Relaxed structures from a DFT study of these cases:
- a Si dangling bond (backed by three N) with Al in place of the Si near the interface of Si3N4 on the polar faces of Al0.25Ga0.75N
- a Si dangling bond (backed by three N) near the interface of Si3N4 on the polar faces of Al0.25Ga0.75N

They can include metastable forms and reference structures, such as a clean host or a free molecule. Learned potentials proposed many of the starting structures, and made any amorphous part.

A periodic cell (Al21Ga55H20N146Si49, charge +2), relaxed in r2SCAN:
291
Lattice="11.4786 0 0 -0.4415 11.4701 0 -0.3003 -0.2072 23.7841" pbc="T T T"
N 10.174 1.213 0.477
N 0.057 6.637 0.54
N 6.907 2.208 0.633
N 9.202 4.424 0.662
N 6.104 4.979 0.836
N 2.13 8.903 0.835
N 10.549 9.686 0.81
N 4.299 11.081 0.772
N 3.801 2.683 0.864
N 0.759 3.521 0.85
N 8.296 7.385 0.915
N 5.249 8.036 0.872
N 1.613 0.414 0.952
N 3.097 5.794 0.984
N 7.444 10.492 0.982
Ga 8.748 2.548 1.239
Ga 6.511 0.372 1.338
Ga 10.132 7.862 1.327
Al 9.243 10.98 1.312
Al 0.388 1.686 1.367
Ga 10.963 4.883 1.406
Ga 7.825 5.582 1.448
Al 4.814 6.24 1.396
Ga 1.788 7.064 1.389
Al 0.825 10.177 1.411
Ga 3.338 0.87 1.464
Ga 2.558 4.074 1.477
Ga 6.98 8.665 1.518
Ga 3.914 9.32 1.494
Ga 5.557 3.247 1.613
N 8.764 2.52 3.225
N 9.223 10.945 3.222
N 6.523 0.263 3.295
N 0.351 1.76 3.275
N 10.965 4.848 3.313
N 10.104 7.847 3.283
N 0.856 10.078 3.318
N 3.474 0.954 3.398
N 2.575 4.061 3.418
N 7.832 5.559 3.38
N 4.821 6.333 3.351
N 1.74 7.114 3.37
N 6.942 8.633 3.426
N 3.9 9.33 3.412
N 5.638 3.313 3.482
Ga 1.667 0.44 3.938
Ga 10.086 1.247 3.937
Al 3.05 5.836 3.935
Ga 10.54 9.652 3.928
Ga 7.441 10.457 3.938
Ga 7.003 2.014 3.983
Ga 0.796 3.524 3.978
Ga 9.198 4.299 3.953
Al 6.091 5.086 3.993
Ga -0.036 6.615 3.994
Ga 8.33 7.359 3.97
Al 5.216 8.082 4.001
Al 2.139 8.865 3.996
Ga 4.352 11.155 4.018
Ga 3.86 2.741 4.05
N 1.689 0.46 5.901
N 10.092 1.235 5.886
N 6.99 1.959 5.926
N 0.773 3.546 5.927
N 9.251 4.3 5.899
N 6.105 5.054 5.873
N 2.999 5.846 5.856
N -0.031 6.562 5.941
N 8.334 7.37 5.906
N 5.191 8.132 5.882
N 2.163 8.856 5.895
N 10.532 9.657 5.876
N 7.412 10.468 5.894
N 3.882 2.749 5.97
N 4.375 11.135 5.971
Al 6.546 0.212 6.542
Ga 8.767 2.505 6.526
Ga 5.666 3.268 6.545
Ga 2.561 4.06 6.543
Al 10.98 4.806 6.525
Ga 7.876 5.567 6.498
Ga 4.773 6.329 6.526
Al 1.721 7.099 6.494
Ga 10.111 7.878 6.529
Ga 6.975 8.652 6.493
Al 3.896 9.369 6.517
Ga 9.204 10.921 6.531
Ga 3.449 0.955 6.577
Ga 0.381 1.739 6.563
Ga 0.827 10.144 6.553
N 6.536 0.212 8.44
N 10.992 4.79 8.421
N 7.83 5.555 8.434
N 1.727 7.095 8.384
N 6.946 8.627 8.44
N 3.924 9.33 8.409
N 3.423 0.996 8.536
N 0.418 1.699 8.534
N 8.76 2.502 8.463
N 5.632 3.283 8.501
N 2.609 4.008 8.5
N 4.827 6.317 8.484
N 10.107 7.91 8.471
N 0.847 10.191 8.526
N 9.211 10.915 8.485
Ga 9.2 4.313 9.03
Al 6.11 5.034 9.048
Ga -0.039 6.603 9.024
Ga 8.315 7.362 9.01
Al 5.225 8.093 9.026
Ga 10.089 1.232 9.111
Ga 6.983 1.995 9.091
Al 3.898 2.754 9.104
Ga 0.838 3.515 9.135
Ga 3.022 5.816 9.092
Ga 2.156 8.857 9.108
Ga 7.431 10.405 9.079
Ga 4.31 11.13 9.067
Al 1.718 0.452 9.174
Ga 10.557 9.691 9.181
N 6.133 4.998 10.946
N 8.345 7.378 10.923
N 5.215 8.084 10.918
N 3.905 2.76 11.012
N 9.195 4.308 10.954
N 2.971 5.837 11.048
N -0.015 6.638 10.95
N 7.437 10.404 11.041
N 4.265 11.043 11.01
N 1.694 0.453 11.108
N 10.073 1.291 11.057
N 7.041 1.972 11.066
N 0.821 3.493 11.141
N 2.182 8.799 11.08
N 10.56 9.749 11.207
Ga 10.966 4.864 11.52
Ga 4.792 6.27 11.546
Ga 6.472 0.155 11.579
Al 8.789 2.572 11.576
Ga 5.679 3.225 11.617
Ga 7.866 5.617 11.572
Ga 10.1 7.897 11.594
Ga 6.988 8.594 11.558
Al 3.93 9.261 11.601
Ga 3.486 0.961 11.709
Al 0.353 1.705 11.66
Al 1.67 7.065 11.668
Ga 9.136 11.019 11.747
Ga 2.608 4.051 11.764
Ga 0.943 10.11 11.851
H 0.228 1.521 13.242
H 3.786 1.133 13.298
N 6.103 -0.022 13.414
N 8.934 2.937 13.386
N 10.786 5.193 13.45
N 8.07 5.767 13.497
N 5.014 6.099 13.456
N 9.993 7.802 13.494
N 6.98 8.281 13.453
N 1.402 7.123 13.553
N 4.058 8.678 13.56
N 5.587 3.131 13.734
N 2.975 4.273 13.674
N 9.027 -0.016 13.799
N 1.571 9.804 13.813
H 6.565 3.37 13.938
H -0.025 4.522 13.86
Si 9.143 4.555 13.933
H 4.259 9.615 13.949
Si 8.394 7.411 14.007
Si 5.492 7.619 14.044
Si -0.215 6.823 14.115
Si 4.595 4.641 14.22
H 0.45 2.654 14.285
Si 2.387 8.326 14.309
H 9.329 10.958 14.344
Si 5.609 1.322 14.416
Si 6.967 11.161 14.478
Si 8.839 1.706 14.556
N 0.551 3.39 15.002
N 7.258 1.363 15.133
Si 2.159 3.911 15.135
Si 0.888 10.582 15.101
N 1.522 0.787 15.362
N 10.665 10.633 15.526
N 9.199 4.316 15.604
N 3.346 2.747 15.712
N 8.468 7.843 15.716
N 4.659 0.468 15.76
N 10.093 1.828 15.764
N 5.691 7.639 15.757
N 6.59 10.161 15.788
N -0.376 6.778 15.87
Si 10.61 3.449 16.024
N 4.729 4.823 15.951
N 2.813 8.021 16.011
Si -0.109 0.793 16.125
Si 3.017 1.162 16.119
H 9.039 5.11 16.208
N 1.964 5.251 16.267
Si 7.039 8.572 16.299
Si 9.809 7.569 16.749
N 1.28 10.004 16.741
Si 4.55 3.334 16.829
Si 4.38 7.912 16.756
Si 5.276 10.859 16.767
H 6.441 2.05 16.934
Si 0.496 5.742 17.012
Si 3.465 5.391 17.065
Si -0.371 10.185 17.145
N 4.231 9.571 17.363
N 11.081 4.194 17.467
Si 2.498 9.149 17.452
N 5.68 2.322 17.566
H 6.809 6.042 17.699
N 2.579 1.34 17.767
N 10.302 8.9 17.79
N -0.14 0.303 17.855
N 9.408 6.422 17.949
N 6.83 0.101 18.035
N 4.071 6.692 17.965
N 7.075 8.748 18.012
H 1.936 0.643 18.12
N 3.511 3.987 18.053
N 0.611 6.729 18.449
H 8.753 2.12 18.499
Si 7.934 5.972 18.646
Si 7.363 10.345 18.736
Si 2.686 2.704 18.791
Si 10.065 3.867 18.9
Si 5.866 1.244 19.011
N 9.647 2.188 18.981
N 8.358 4.403 19.161
Si 10.576 6.491 19.234
N 2.115 8.828 19.181
Si 10.361 0.665 19.271
N 8.974 10.654 19.347
Si 10.107 9.283 19.486
Si 6.515 8.103 19.582
Si 4.289 6.258 19.694
N 4.969 -0.117 19.818
N 1.338 3.008 19.844
Si 1.618 7.248 19.793
N 3.875 2.25 19.916
N 10.945 4.95 19.934
N 5.433 4.892 20.046
N 2.575 5.838 20.126
N 7.519 6.841 20.11
N 4.907 7.897 20.141
N 6.392 2.458 20.194
N 9.908 7.757 20.173
N 6.644 9.734 20.178
N 2.139 0.295 20.349
Si 7.159 3.994 20.299
N -0.029 9.867 20.443
Si 1.716 10.036 20.429
Si 1.145 4.637 20.478
Si 3.768 0.711 20.642
Si 4.887 3.365 20.638
Si 4.783 9.696 20.664
Si 1.125 1.567 20.911
N 10.989 0.908 20.989
H -0.39 10.677 20.966
Si 8.712 7.358 21.335
N 0.717 7.356 21.404
H 0.173 8.219 21.365
N 3.125 9.818 21.532
Si 7.266 10.074 21.773
N 8.377 0.272 21.995
N 7.528 4.099 21.985
H 7.559 0.836 22.241
N 0.809 4.819 22.195
N 9.585 6.021 22.209
N 8.221 8.736 22.178
N 4.026 0.866 22.33
N 4.519 3.473 22.287
N 5.526 10.119 22.264
Si 9.824 1.247 22.37
N 1.663 2.25 22.408
N 10.195 3.013 22.382
Si -0.131 6.237 22.511
Si 9.058 4.377 22.66
Si 4.027 10.767 22.808
Si 3.394 2.337 22.918
Si 0.404 3.334 22.911
Al 6.155 3.645 23.143
H 4.978 7.913 23.636
H 1.902 8.669 23.597
H 10.194 9.451 23.57
H 7.936 7.312 23.686
H 6.976 10.16 23.779

A periodic cell (Al21Ga55H20N146Si49, charge -1, net moment 1 μB), relaxed in r2SCAN:
291
Lattice="11.4786 0 0 -0.4415 11.4701 0 -0.3003 -0.2072 23.7841" pbc="T T T"
H 7.374 10.458 0.027
N 0.04 6.641 0.543
N 6.868 2.228 0.678
N 9.185 4.426 0.679
N 10.055 1.258 0.81
N 6.078 4.991 0.846
N 4.278 11.089 0.778
N 3.774 2.692 0.855
N 0.745 3.512 0.851
N 8.273 7.397 0.922
N 5.22 8.047 0.888
N 2.094 8.922 0.862
N 10.503 9.719 0.874
N 1.574 0.434 1.013
N 3.077 5.808 0.991
N 7.426 10.506 1.033
Ga 6.49 0.393 1.339
Ga 8.717 2.54 1.299
Ga 10.114 7.874 1.321
Al 0.317 1.687 1.414
Ga 10.949 4.873 1.398
Ga 7.808 5.586 1.437
Al 4.775 6.245 1.401
Ga 1.775 7.063 1.388
Al 0.789 10.201 1.441
Al 9.206 11.024 1.435
Ga 3.303 0.887 1.459
Ga 2.534 4.095 1.459
Ga 6.954 8.681 1.513
Ga 3.885 9.335 1.5
Ga 5.52 3.26 1.619
N 6.5 0.274 3.317
N 0.333 1.777 3.339
N 8.712 2.554 3.315
N 10.944 4.855 3.321
N 10.083 7.852 3.296
N 9.191 10.934 3.331
N 3.458 0.965 3.41
N 2.551 4.066 3.422
N 7.811 5.576 3.386
N 4.808 6.348 3.369
N 1.715 7.129 3.389
N 6.917 8.644 3.435
N 3.878 9.34 3.426
N 0.83 10.082 3.354
N 5.605 3.33 3.497
Ga 1.648 0.453 3.937
Al 3.031 5.843 3.91
Ga 10.055 1.27 3.953
Ga 6.967 2.031 4.006
Ga 0.78 3.538 3.99
Ga 9.175 4.32 3.971
Al 6.072 5.099 3.993
Ga -0.056 6.62 3.993
Ga 8.307 7.371 3.967
Al 5.195 8.091 4.004
Al 2.116 8.87 4.006
Ga 10.52 9.649 3.96
Ga 7.406 10.463 3.968
Ga 4.33 11.168 4.022
Ga 3.83 2.755 4.053
N 1.674 0.466 5.916
N 10.073 1.246 5.918
N 0.757 3.561 5.947
N 9.236 4.32 5.926
N 6.091 5.063 5.881
N 2.984 5.854 5.853
N 8.317 7.382 5.913
N 5.176 8.143 5.891
N 2.151 8.864 5.909
N 10.519 9.659 5.91
N 7.386 10.475 5.927
N 6.962 1.967 5.955
N 3.863 2.758 5.98
N -0.048 6.57 5.951
N 4.356 11.143 5.983
Ga 8.746 2.518 6.532
Ga 2.545 4.072 6.545
Al 10.966 4.817 6.537
Ga 7.859 5.58 6.505
Ga 4.755 6.337 6.522
Al 1.707 7.104 6.491
Ga 10.095 7.881 6.541
Ga 6.958 8.658 6.505
Al 3.881 9.378 6.522
Ga 9.186 10.929 6.54
Al 6.523 0.221 6.559
Ga 3.432 0.963 6.582
Ga 0.365 1.749 6.567
Ga 5.644 3.28 6.552
Ga 0.815 10.152 6.563
N 10.982 4.799 8.432
N 7.816 5.565 8.441
N 1.717 7.101 8.383
N 3.915 9.337 8.414
N 6.521 0.219 8.456
N 3.412 1.003 8.543
N 0.408 1.706 8.542
N 8.746 2.512 8.473
N 5.618 3.294 8.508
N 2.599 4.015 8.503
N 4.817 6.325 8.483
N 10.096 7.914 8.483
N 6.936 8.632 8.451
N 0.837 10.195 8.536
N 9.199 10.92 8.497
Ga 9.188 4.323 9.035
Ga -0.046 6.61 9.032
Ga 8.305 7.367 9.022
Al 5.214 8.099 9.032
Ga 10.077 1.239 9.113
Ga 6.968 2.005 9.099
Al 3.887 2.761 9.112
Ga 0.831 3.522 9.143
Al 6.098 5.042 9.056
Ga 3.012 5.823 9.096
Ga 2.148 8.86 9.113
Ga 7.419 10.412 9.091
Ga 4.296 11.136 9.081
Al 1.707 0.457 9.179
Ga 10.547 9.698 9.193
N 6.127 5.003 10.948
N 8.342 7.382 10.929
N 5.212 8.092 10.917
N 3.899 2.763 11.008
N 9.19 4.318 10.955
N 2.965 5.844 11.04
N -0.018 6.643 10.953
N 7.428 10.411 11.048
N 4.258 11.048 11.018
N 1.682 0.453 11.102
N 10.063 1.295 11.055
N 7.033 1.981 11.066
N 0.815 3.496 11.141
N 2.183 8.801 11.076
N 10.556 9.754 11.212
Ga 10.964 4.867 11.529
Ga 6.463 0.167 11.594
Al 8.781 2.581 11.571
Ga 5.667 3.229 11.633
Ga 7.858 5.622 11.591
Ga 4.783 6.278 11.556
Ga 10.098 7.901 11.607
Ga 6.984 8.598 11.568
Al 3.928 9.266 11.616
Ga 3.47 0.968 11.723
Al 0.345 1.706 11.657
Al 1.67 7.069 11.676
Ga 2.605 4.059 11.785
Ga 9.128 11.025 11.761
Ga 0.948 10.111 11.864
H 0.212 1.511 13.231
H 3.71 1.12 13.293
N 6.105 0.004 13.424
N 8.935 2.945 13.373
N 5.024 6.112 13.445
N 10.797 5.192 13.452
N 8.08 5.766 13.505
N 1.403 7.135 13.546
N 10.002 7.808 13.498
N 6.995 8.282 13.452
N 2.972 4.282 13.65
N 4.076 8.682 13.555
N 5.594 3.138 13.72
N 9.031 -0.016 13.787
N 1.616 9.809 13.784
H 6.569 3.388 13.925
H -0.009 4.526 13.867
Si 9.152 4.558 13.936
Si 8.406 7.411 14.013
Si 5.506 7.616 14.046
H 4.267 9.616 13.956
Si -0.204 6.829 14.117
Si 4.576 4.658 14.201
H 0.476 2.655 14.273
Si 2.404 8.319 14.313
H 9.341 10.962 14.332
Si 5.63 1.34 14.456
Si 8.854 1.713 14.543
Si 6.971 11.171 14.484
N 0.581 3.386 14.989
N 7.285 1.376 15.139
Si 2.2 3.899 15.116
Si 0.936 10.586 15.07
N 1.564 0.791 15.317
N 10.705 10.624 15.452
N 9.217 4.299 15.601
N 10.131 1.825 15.707
N 3.404 2.739 15.687
N 8.476 7.842 15.718
N 4.679 0.461 15.761
N 5.704 7.651 15.753
N 6.608 10.171 15.791
N 4.738 4.844 15.924
N -0.367 6.774 15.864
Si 10.643 3.442 16.012
N 2.824 8.019 16
Si -0.07 0.787 16.056
Si 3.046 1.176 16.111
H 9.062 5.09 16.214
N 1.979 5.245 16.246
Si 7.049 8.581 16.305
N 1.299 10.002 16.71
Si 4.586 3.35 16.811
Si 9.821 7.562 16.75
Si 4.388 7.918 16.753
Si 5.282 10.86 16.785
H 6.484 2.071 16.937
Si 3.476 5.392 17.049
Si 0.524 5.738 17.002
Si -0.36 10.181 17.089
N -0.376 4.202 17.447
Si 2.516 9.153 17.438
N 4.247 9.569 17.366
N 5.739 2.381 17.563
N 2.591 1.351 17.746
H 6.828 6.046 17.697
N -0.126 0.305 17.757
N 10.321 8.904 17.761
N 9.418 6.415 17.945
N 6.815 0.117 18.04
N 3.549 3.999 18.034
N 4.085 6.691 17.957
N 7.081 8.76 18.012
H 2.022 0.624 18.152
H 8.715 2.166 18.348
N 0.626 6.729 18.438
Si 7.942 5.977 18.656
Si 7.364 10.366 18.736
N 9.618 2.204 18.812
Si 2.758 2.712 18.763
Si 10.064 3.877 18.869
Si 5.84 1.292 19.024
Si 10.368 0.707 19.14
N 8.371 4.416 19.181
Si 10.593 6.487 19.233
N 2.123 8.834 19.17
N 8.992 10.679 19.272
Si 10.12 9.299 19.466
Si 6.532 8.112 19.583
Si 4.315 6.244 19.69
N 4.992 -0.149 19.831
N 3.994 2.201 19.838
N 1.45 3.046 19.83
Si 1.633 7.253 19.784
N 10.966 4.934 19.916
N 5.453 4.882 20.043
N 2.594 5.853 20.127
N 7.528 6.847 20.108
N 4.924 7.895 20.136
N 9.922 7.769 20.158
N 6.674 9.735 20.188
N 2.18 0.302 20.32
N 6.448 2.431 20.25
Si 7.169 3.987 20.316
N -0.022 9.895 20.422
Si 1.724 10.045 20.419
Si 1.178 4.643 20.477
Si 3.803 0.692 20.641
Si 4.923 3.354 20.642
N 11.029 1.002 20.735
Si 4.79 9.688 20.669
Si 1.151 1.589 20.829
H -0.368 10.76 20.862
Si 8.73 7.351 21.328
N 0.724 7.346 21.4
H 0.168 8.201 21.36
N 3.122 9.803 21.538
Si 7.279 10.059 21.795
H 7.669 0.888 21.857
N 8.435 0.221 21.997
N 7.514 4.126 22.009
N 0.805 4.794 22.194
N 9.593 5.999 22.199
N 8.22 8.707 22.199
N 4.035 0.864 22.331
Si 9.99 1.104 22.325
N 4.488 3.484 22.272
N 5.525 10.096 22.277
N 1.655 2.229 22.372
N 10.189 2.958 22.401
Si -0.13 6.216 22.501
Si 9.06 4.335 22.666
Si 4.023 10.762 22.805
Si 3.378 2.334 22.899
Si 0.385 3.291 22.899
Al 6.126 3.65 23.142
H 1.861 8.697 23.623
H 10.14 9.543 23.634
H 7.923 7.338 23.691
H 4.947 7.926 23.652

A periodic cell (Al21Ga55H20N146Si49), relaxed in HSE06:
291
Lattice="11.4786 0 0 -0.4415 11.4701 0 -0.3003 -0.2072 23.7841" pbc="T T T"
H 7.284 10.388 -0.002
N 10.174 1.213 0.472
N 0.055 6.644 0.538
N 6.9 2.219 0.659
N 9.2 4.435 0.665
N 0.758 3.527 0.849
N 6.098 4.991 0.846
N 10.549 9.692 0.827
N 4.302 11.084 0.768
N 3.802 2.691 0.865
N 8.297 7.396 0.92
N 5.247 8.045 0.889
N 2.127 8.912 0.852
N 1.613 0.415 0.967
N 3.098 5.808 0.992
N 7.445 10.5 0.987
Ga 8.743 2.554 1.224
Ga 6.509 0.384 1.328
Ga 10.137 7.864 1.327
Al 9.244 10.988 1.318
Al 0.394 1.689 1.361
Ga 10.967 4.89 1.396
Ga 7.819 5.59 1.443
Al 4.793 6.245 1.407
Ga 1.797 7.061 1.387
Al 0.827 10.188 1.428
Ga 3.338 0.879 1.453
Ga 2.565 4.099 1.467
Ga 6.978 8.673 1.519
Ga 3.91 9.328 1.497
Ga 5.553 3.26 1.611
N 8.763 2.527 3.225
N 9.22 10.952 3.23
N 6.521 0.269 3.296
N 0.346 1.769 3.277
N 10.963 4.857 3.311
N 10.1 7.853 3.29
N 0.853 10.082 3.335
N 3.477 0.961 3.398
N 2.571 4.061 3.42
N 7.832 5.567 3.381
N 4.829 6.345 3.368
N 1.731 7.126 3.381
N 6.942 8.643 3.431
N 3.899 9.338 3.42
N 5.636 3.323 3.485
Ga 1.669 0.45 3.925
Ga 10.085 1.257 3.934
Ga 9.198 4.306 3.948
Al 3.048 5.843 3.913
Ga 10.537 9.656 3.931
Ga 7.435 10.467 3.938
Ga 7 2.023 3.977
Ga 3.856 2.751 4.048
Ga 0.795 3.534 3.973
Al 6.09 5.094 3.994
Ga -0.036 6.621 3.996
Ga 8.326 7.365 3.972
Al 5.215 8.089 4.006
Al 2.138 8.866 4.001
Ga 4.35 11.163 4.018
N 2.998 5.852 5.849
N 1.687 0.468 5.896
N 10.089 1.241 5.887
N 6.988 1.965 5.924
N 0.769 3.553 5.926
N 9.248 4.306 5.899
N 6.106 5.059 5.877
N -0.036 6.569 5.945
N 8.331 7.377 5.91
N 5.191 8.141 5.888
N 2.163 8.864 5.901
N 10.528 9.662 5.881
N 7.41 10.475 5.898
N 3.88 2.755 5.97
N 4.373 11.142 5.973
Al 6.544 0.22 6.544
Ga 8.764 2.511 6.527
Ga 5.662 3.274 6.543
Ga 2.559 4.068 6.538
Al 10.978 4.811 6.526
Ga 7.874 5.573 6.5
Ga 4.769 6.335 6.521
Al 1.721 7.102 6.49
Ga 10.108 7.884 6.535
Ga 6.972 8.66 6.498
Al 3.896 9.376 6.519
Ga 9.201 10.928 6.535
Ga 3.447 0.962 6.576
Ga 0.379 1.746 6.56
Ga 0.825 10.152 6.551
N 6.535 0.22 8.442
N 10.989 4.795 8.421
N 7.828 5.56 8.435
N 1.725 7.1 8.381
N 6.944 8.635 8.444
N 3.922 9.336 8.41
N 3.421 1 8.533
N 0.414 1.704 8.528
N 8.757 2.508 8.462
N 5.63 3.29 8.498
N 2.607 4.015 8.493
N 4.825 6.323 8.479
N 10.103 7.916 8.475
N 0.842 10.194 8.521
N 9.207 10.92 8.488
Ga 9.197 4.317 9.035
Ga -0.04 6.608 9.027
Ga 8.311 7.366 9.018
Al 5.222 8.097 9.03
Ga 10.086 1.238 9.112
Ga 6.979 2.004 9.098
Al 3.895 2.762 9.107
Ga 0.839 3.52 9.136
Al 6.106 5.04 9.054
Ga 3.02 5.822 9.096
Ga 2.154 8.861 9.109
Ga 7.426 10.412 9.091
Ga 4.309 11.135 9.074
Al 1.714 0.455 9.171
Ga 10.555 9.698 9.192
N 6.128 5.001 10.947
N -0.019 6.642 10.95
N 8.341 7.381 10.926
N 5.212 8.087 10.918
N 3.902 2.765 11.005
N 9.194 4.314 10.956
N 2.964 5.844 11.041
N 4.265 11.046 11.011
N 1.684 0.451 11.091
N 10.066 1.294 11.053
N 7.037 1.98 11.065
N 0.818 3.497 11.13
N 2.179 8.806 11.076
N 7.431 10.411 11.051
N 10.555 9.754 11.21
Ga 10.968 4.866 11.529
Ga 6.465 0.167 11.599
Al 0.352 1.707 11.649
Al 8.786 2.579 11.579
Ga 5.668 3.229 11.632
Ga 7.86 5.62 11.586
Ga 4.783 6.273 11.56
Ga 10.097 7.899 11.607
Ga 6.983 8.595 11.57
Al 3.926 9.264 11.607
Ga 3.473 0.966 11.709
Al 1.668 7.072 11.677
Ga 2.604 4.058 11.784
Ga 9.13 11.027 11.761
Ga 0.943 10.115 11.867
H 0.232 1.502 13.225
H 3.698 1.114 13.288
N 6.101 0.021 13.431
N 8.945 2.941 13.384
N 10.798 5.193 13.454
N 8.078 5.761 13.499
N 5.013 6.099 13.455
N 1.389 7.149 13.548
N 9.989 7.806 13.498
N 6.979 8.271 13.455
N 4.057 8.681 13.556
N 5.577 3.134 13.734
N 2.954 4.276 13.658
N 9.024 -0.002 13.808
N 1.577 9.823 13.81
H 6.547 3.389 13.946
H -0.016 4.528 13.876
Si 9.155 4.559 13.932
Si 8.394 7.403 14.012
Si 5.489 7.608 14.046
H 4.261 9.613 13.95
Si -0.216 6.832 14.117
Si 4.553 4.649 14.216
H 0.459 2.643 14.303
Si 2.383 8.336 14.316
H 9.324 10.977 14.36
Si 5.62 1.35 14.465
Si 6.961 11.188 14.495
Si 8.848 1.721 14.568
N 0.562 3.385 15.004
Si 2.181 3.901 15.124
Si 0.903 10.597 15.105
N 7.272 1.385 15.156
N 1.533 0.799 15.37
N 10.678 10.646 15.523
N 9.211 4.308 15.598
N 3.377 2.739 15.702
N 8.462 7.842 15.72
N 4.665 0.471 15.77
N 10.11 1.832 15.762
N 5.69 7.65 15.755
N 6.594 10.176 15.795
N 4.702 4.836 15.945
N -0.387 6.776 15.867
Si 10.626 3.452 16.023
N 2.809 8.034 16.006
Si -0.088 0.801 16.13
Si 3.029 1.178 16.136
H 9.044 5.093 16.211
N 1.949 5.248 16.251
Si 7.035 8.584 16.296
N 1.285 10.012 16.739
Si 4.54 3.346 16.837
Si 9.806 7.567 16.752
Si 4.375 7.921 16.752
Si 5.27 10.863 16.782
H 6.431 2.063 16.947
Si 0.495 5.74 17.005
Si 3.44 5.392 17.058
Si -0.365 10.189 17.141
Si 2.511 9.155 17.439
N 4.24 9.57 17.371
N 11.077 4.202 17.466
N 5.691 2.366 17.582
H 6.811 6.062 17.716
N 2.579 1.349 17.775
N 10.304 8.903 17.78
N -0.138 0.305 17.852
N 6.811 0.119 18.045
N 9.409 6.42 17.951
N 4.058 6.695 17.958
N 7.079 8.764 18.011
N 3.499 4.001 18.056
H 2 0.623 18.167
N 0.613 6.733 18.439
H 8.751 2.134 18.528
Si 7.937 5.982 18.662
Si 7.353 10.363 18.732
Si 2.705 2.712 18.791
Si 10.066 3.884 18.9
Si 5.839 1.285 19.022
N 9.659 2.2 18.977
N 8.36 4.412 19.176
Si 10.582 6.499 19.233
N 2.117 8.835 19.174
Si 10.368 0.672 19.267
N 8.975 10.665 19.331
Si 10.108 9.291 19.476
Si 6.516 8.113 19.575
Si 4.299 6.247 19.68
N 4.969 -0.121 19.826
Si 1.623 7.253 19.778
N 3.918 2.235 19.895
N 1.367 3.02 19.858
N 10.951 4.958 19.934
N 5.443 4.887 20.044
N 2.577 5.847 20.125
N 7.518 6.854 20.116
N 4.911 7.9 20.129
N 6.415 2.442 20.248
N 9.913 7.769 20.168
N 6.645 9.742 20.177
Si 7.142 4.003 20.302
N 2.144 0.304 20.357
N -0.025 9.883 20.424
Si 1.721 10.043 20.419
Si 1.155 4.651 20.475
Si 4.902 3.362 20.645
Si 3.776 0.707 20.651
Si 4.778 9.701 20.654
Si 1.137 1.582 20.912
H -0.38 10.695 20.942
N 10.997 0.925 20.988
Si 8.715 7.376 21.324
H 0.159 8.208 21.332
N 0.717 7.356 21.39
N 3.126 9.823 21.528
H 7.588 0.91 21.824
Si 7.263 10.081 21.771
N 8.381 0.281 21.975
N 7.52 4.134 21.995
N 0.804 4.823 22.192
N 9.585 6.036 22.21
N 8.222 8.747 22.183
N 4.025 0.871 22.34
N 4.498 3.498 22.284
N 5.524 10.113 22.261
Si 9.824 1.256 22.363
N 1.663 2.256 22.416
N 10.185 3.019 22.392
Si -0.133 6.24 22.494
Si 9.052 4.392 22.659
Si 4.025 10.771 22.796
Si 3.399 2.348 22.912
Si 0.403 3.34 22.907
Al 6.133 3.677 23.128
H 1.893 8.688 23.616
H 10.203 9.464 23.589
H 7.946 7.332 23.692
H 4.97 7.913 23.655
